Calculations on monoclinic CaMgSn$_2$P$_4$O$_{16}$ (C2/m, no. 12) with PBEsol+D3(BJ) yield an average electron effective mass of 0.60 m_e.